First-principles data

| crystal | case | method | remark | result |
|---|---|---|---|---|
| amorphous In-Ga-Zn oxide (In:Ga:Zn = 2:3:1) | O atom (bonded to 1 In and 2 Ga; 3.29 Å from the defect) at an O vacancy holding two H (charge +2; as one H on metal and a hydroxyl; the missing O was bonded to 1 In and 2 Ga; nearest metals Ga at 1.8 Å, In at 2.2 Å, Ga at 2.5 Å, Ga at 3.4 Å and Ga at 3.8 Å) | r2SCAN | such values missed their lab check; a learned potential made the glass | electric quadrupole coupling constant C_Q of the O-17 nucleus 4.93 MHz; EFG asymmetry parameter η 0.57 |
| amorphous In-Ga-O with In:Ga = 1:2 | O atom (bonded to 1 In and 2 Ga; 3.45 Å from the defect) at interstitial H (charge -1; as H on metal; nearest metals Ga at 1.7 Å, In at 1.9 Å, Ga at 3.0 Å, Ga at 3.3 Å and In at 3.3 Å) | HSE06 on r²SCAN geometries | such values missed their lab check; a learned potential made the glass; usually not the lowest form at this charge | electric quadrupole coupling constant C_Q of the O-17 nucleus 4.17 MHz |